DFT results

At the HSE06-D3(BJ)//r²SCAN+rVV10 level, the reaction Si-H* + MoOCl4 → Si-MoOCl3* + HCl on (0001)-oriented 4H-SiC whose topmost Si atoms each carry one chemisorbed H (A = 0.98 nm² per cell) (remark: not checked against measurements; on the hexagonally stacked one of this polytype's two terraces; the product isn't quite the equation's) shows an overall reaction energy, separated reactants to separated products of 1.33 eV.

At the HSE06-D3(BJ)//r²SCAN+rVV10 level, the reaction O-Hf(NMe2)3* + O3 → O-Hf(NMe2)2(NMeCH2-OOOH)* (oxidant's insertion; following O-H* + Hf(NMe2)4 → O-Hf(NMe2)3* + HNMe2; the grafted Hf is bonded to two O of the surface) on hydroxylated monoclinic HfO2(-111), with 2.3 terminal OH and 2.3 bridging OH per nm² (1.31 nm² cell) (remark: not checked against measurements) shows a product energy referenced to the separated reactants of -2.44 eV.

According to r²SCAN+rVV10//rev-vdW-DF2, formation of cyclo[CH2CH2CH2CHCH]* and H* from cyclo[CH2CH2CH2CH2CH]* on the IrAl(110) facet with Al/Ir termination (remark: not checked against measurements) has a reaction energy E_rxn, non-interacting separate adsorbates of -0.96 eV.

According to optB88-vdW//rev-vdW-DF2, MoO2F* → MoO2* + F* on Mo(110) precovered with 10.7 O/nm² (in-plane cell area 1.12 nm²) (remark: this method puts whole depositions too far uphill; the layer rearranges into a higher form than its reference, and a lower one may exist; the layer has a lower arrangement that the search missed) has a reaction energy E_rxn, non-interacting separate adsorbates of 1.09 eV.

According to HSE06-D3(BJ)//r²SCAN+rVV10 with a CCSD(T) cluster correction, the reaction GaCl3(g) → GaCl2* + Cl* (dissociative adsorption) at two bonded surface atoms (bare Si and bare Si) on otherwise H-covered Si(110) (1.25 nm² cell) (remark: not checked against measurements) has a product energy referenced to the separated reactants of -2.91 eV.

At the optB88-vdW//rev-vdW-DF2 level, the reaction Ru(acac)2(CO)2* → Ru(CH3C(O)CHC(CH2)O)(acac)(CO)2* + H* on Ru(0001) (acac: acetylacetonate) (remark: this method puts whole depositions too far uphill) shows a reaction energy E_rxn, non-interacting separate adsorbates of -1.52 eV.

At the optB88-vdW//rev-vdW-DF2 level, dissociation of adsorbed SiOCH3 into adsorbed CH3O and an adsorbed Si atom on Si-terminated NbSi2(10-12) (remark: not checked against measurements) shows a reaction energy E_rxn, non-interacting separate adsorbates of -0.20 eV.

At the r²SCAN+rVV10//rev-vdW-DF2 level, the reaction NiF* → Ni* + F* on Si-terminated NiSi2(111) (remark: this method puts whole depositions too far uphill) shows a reaction energy E_rxn, non-interacting separate adsorbates of -1.78 eV.